First-principles data

Crystal & Symmetry & Case & Functional & Remark & Result \\
\hline
MoAlCu4 & C2 & - & PBEsol & - & density of electronic states g(E) within roughly 0.4 eV on either side of the Fermi level 0.691 states/eV per atom; spin polarisation of the electronic states near the Fermi level -1.25 %; largest local spin magnetic moment μ$_{spin}$ 0.137 μB; ΔH$_{mix}$ relative to MoAl$_{5}$ (R32) and MoCu$_{5}$ (R32) -46.39 meV atom⁻¹ \\
trigonal Co$_{7}$Ni$_{2}$ & No. 162 & neutral nickel on the cobalt site (next to 6 Co and 6 Ni), simulation box of 27 atoms & HSE06 & doubtful: the cells may be in different spin or electronic states, so their differences needn't come from the stated change & density of electronic states g(E) within roughly 0.4 eV on either side of the Fermi level 0.286 states/eV per atom; spin polarisation of the electronic states near the Fermi level -47.54 %; total magnetic moment per cell 44.81 μB; largest local spin magnetic moment μ$_{spin}$ 2.132 μB \\
tetragonal Ba$_{2}$Mg$_{4}$Sn$_{3}$Bi & No. 115 & - & PBEsol & - & density of electronic states g(E) within roughly 0.4 eV on either side of the Fermi level 0.197 states/eV per atom \\
monoclinic Ti$_{4}$TaGe$_{3}$ & No. 15 & - & HSE06 & - & density of electronic states g(E) within roughly 0.4 eV on either side of the Fermi level 0.493 states/eV per atom \\
Ta5AlSi2 & I4/mcm & neutral Ta-on-Al antisite, 32-atom cell & HSE06 & - & density of electronic states g(E) within roughly 0.4 eV on either side of the Fermi level 0.271 states/eV per atom \\
hexagonal Ta$_{4}$C$_{2}$SbAs & No. 187 & substitutional aluminum on the arsenic site, 1 out of 4 & HSE06 & - & density of electronic states g(E) within roughly 0.4 eV on either side of the Fermi level 0.329 states/eV per atom \\
monoclinic VCo$_{5}$ & No. 12 & - & r2SCAN & doubtful & density of electronic states g(E) within roughly 0.4 eV on either side of the Fermi level 0.858 states/eV per atom; spin polarisation of the electronic states near the Fermi level -52.00 %; largest local spin magnetic moment μ$_{spin}$ 1.772 μB \\
monoclinic Sc$_{5}$NO$_{5}$ & No. 12 & neutral oxygen vacancy defect (site 3 of 3), simulation box of 33 atoms & vdW-DF3-opt1 & - & density of electronic states g(E) within roughly 0.4 eV on either side of the Fermi level 0.267 states/eV per atom \\
hexagonal Nb$_{4}$InC$_{2}$Se & No. 187 & substitutional nitrogen on the carbon site, dopant: N, 25% & optB86b-vdW & - & density of electronic states g(E) within roughly 0.4 eV on either side of the Fermi level 0.493 states/eV per atom \\
cubic NbMoCr$_{4}$ & No. 216 & substitutional vanadium on the molybdenum site, 1 out of 4 & GAM & - & density of electronic states g(E) within roughly 0.4 eV on either side of the Fermi level 1.332 states/eV per atom \\
orthorhombic Sr$_{2}$Pd$_{3}$ZnSi$_{4}$ & No. 21 & - & r²SCAN+rVV10 & - & density of electronic states g(E) within roughly 0.4 eV on either side of the Fermi level 0.384 states/eV per atom \\
hexagonal ordered W$_{0.8}$Mo$_{0.2}$C & No. 187 & substitutional oxygen on the carbon site (site 1 of 3), dopant: O, 2.86% & vdW-DF2 & - & density of electronic states g(E) within roughly 0.4 eV on either side of the Fermi level 0.136 states/eV per atom \\
monoclinic Sc$_{6}$Sb$_{3}$AsSe$_{2}$ & No. 12 & neutral selenium on the scandium site (site 1 of 2), simulation box of 36 atoms & r2SCAN & - & density of electronic states g(E) within roughly 0.4 eV on either side of the Fermi level 0.384 states/eV per atom \\
Co2AlSi2 & P-3m1 & W substituting for Co, 1 in 12 & LDA & - & density of electronic states g(E) within roughly 0.4 eV on either side of the Fermi level 0.407 states/eV per atom \\
Ba2SrAlO & P4/mmm & - & HISS & - & density of electronic states g(E) within roughly 0.4 eV on either side of the Fermi level 0.495 states/eV per atom; isotropic shear modulus μ (Hill approximation) 23.65 GPa; E$_{Hill}$ 58.57 GPa; single-crystal elastic constant C11 60.60 GPa; single-crystal elastic constant C12 14.08 GPa; single-crystal elastic constant C13 30.65 GPa \\
NbPd9Ag2 & P4/mmm & neutral Ag-on-Pd antisite (site 2 of 4), 24-atom cell & rev-vdW-DF2 & - & density of electronic states g(E) within roughly 0.4 eV on either side of the Fermi level 0.774 states/eV per atom \\